Calculated properties

Formula, Symmetry, Case, Functional, Remark, Net spin moment of the cell [μB], Largest spin moment on one atom [μB]
tetragonal HfZr₃O₈, P4̄m2, "Ta_Hf defect, site fraction 1/4", GGA-PBEsol, "doubtful: the moment doesn't fit the electron count, so bands are partly filled on this k-mesh", 0.779, 0.528
monoclinic CuCrO₂, C2/m, "Pb_Cr defect, site fraction 1/8", GGA-PBEsol, -, 2.001, 2.709
HfTiO4, I-4m2, "Ta substituting for Ti, 1 in 5", WC, doubtful, 0.123, 0.029
rhombohedral SrCdF₄, R3̄m, "Ag_Sr defect, site fraction 1/4", r²SCAN, -, 1, 0.603
trigonal Mo₄S₂Se₃Te₃, P3m1, "neutral V_S defect (site 2 of 2), 36-site supercell", LDA, -, 0.000, 0.000
rhombohedral AgNaBr₂, R3̄m, "Se_Br defect, site fraction 1/14", PW91, -, 0.999, 0.328
trigonal HfZr₂S₅Se, P3m1, "As_Se defect, site fraction 1/4", PBE+D3(BJ), "doubtful: the moment doesn't fit the electron count, so bands are partly filled on this k-mesh", 0.552, 0.100
NaH3SO5, Cc, "N substituting for O (site 5 of 5), 5% N", PW91, -, 1.001, 0.621
Mg4TeSe3, P-43m, "Bi substituting for Se, 1 in 12", revPBE, -, 1, 0.225
hexagonal Cd₂Mn₃O₈, P6₃mc, "F_O defect (next to 3 Mn), site fraction 1/16", PBE+U, -, 19, 3.826
cubic Pb₄Se₃S, Pm3̄m, "In_Pb defect (next to 6 Se), site fraction 1/16", PBE0, doubtful, 0.500, 0.147
trigonal Sc₂InN₃, P3̄m1, "neutral V_In defect, 48-site supercell", r²SCAN, "doubtful: the moment doesn't fit the electron count, so bands are partly filled on this k-mesh", 1.953, 0.220
orthorhombic Cd₈S₇Se, Cmmm, "As_S defect (site 2 of 3), site fraction 1/14", TPSS, "doubtful: the moment doesn't fit the electron count, so bands are partly filled on this k-mesh", 0.510, 0.118
PbLa2TiO6, R-3, "Bi substituting for Ti, 1 in 4", GGA-PBE, doubtful, 0.407, 0.044
monoclinic HfSn₃S₈, Cm, "Bi_Sn defect (site 3 of 3), site fraction 1/6", GGA-PBE, "doubtful: the moment doesn't fit the electron count, so bands are partly filled on this k-mesh", 0.671, 0.100
ScGa2AlN4, P-42m, "C substituting for N, 6.25% C", LDA, -, 1, 0.655
zinc-blende GaN, F4̄3m, "neutral V_Ga defect, 32-site supercell", r²SCAN, -, 3, 0.503
anti-PbCl2-type Cs₂Se, -, "neutral Hᵢ defect, 24-site supercell", rSCAN, -, 1, 0.203
trigonal Ga₂AlP₃, P3m1, "neutral V_P defect (next to 3 Al and 1 Ga), 24-site supercell", GGA-PBE, "doubtful: the moment doesn't fit the electron count, so bands are partly filled on this k-mesh", 0.777, 0.053
trigonal Cd₂SSe, P3m1, "As_S defect (site 2 of 2), 25% As substitution", GGA-PBEsol, doubtful, 0.172, 0.058
α-CdSO4, Pmn21, "Li substituting for Cd, 1 in 4", PBE+D3(BJ), doubtful, 0.000, 0.000
SiSn, Pmm2, "As substituting for Sn (site 3 of 4), 25% As", HSE06, doubtful, 0.111, 0.021
monoclinic ScGaO₃, Cm, "neutral V_Ga defect (6-fold site), 30-site supercell", GGA-PBE, -, 3, 0.574
tetragonal MgLu₂S₄, I4₁/amd, "Au_Mg defect, site fraction 1/4", GGA-PBE, doubtful, 0.000, 0.000